Crystal & Space group & Case & Method & Remark & Result \\
\hline
K$_{2}$H$_{2}$SSe & Pm & - & DFT-r2SCAN & - & static dielectric constant 5.9 \\
Zr$_{8}$FeNi$_{3}$ & P422 & - & AM05 & doubtful: it includes the strain energy of another functional's geometry & formation energy -0.28 eV per atom \\
Nb$_{3}$MoS$_{8}$ & R3m & under biaxial strain of -1.5% in the (0001) plane & rVV10 & - & volume 19.1 Å³ per atom \\
Sc$_{2}$S & P4/nmm & under biaxial strain of +0.75% in the (100) plane & DFT-r2SCAN & - & lowest optical phonon at the zone centre (negative if imaginary) 113.0 cm⁻¹ \\
TiNbMo3Al & Amm2 & - & DFT-HSE06 & - & computed band gap 0.00 eV \\
Sc$_{2}$VZn & P4/mmm & same cell size and shape as Sc$_{2}$NbZn & DFT-HSE06 & - & computed band gap 0.00 eV \\
Mg4ZnO5 & Immm & - & PET-OMat-S (machine-learned potential) & without LO-TO splitting & highest zone-center phonon 593 cm⁻¹ \\
Ga$_{2}$B$_{4}$As$_{3}$Sb$_{3}$ & P3m1 & - & TASK & - & hole mass (harmonic mean over directions) 0.175 m_e \\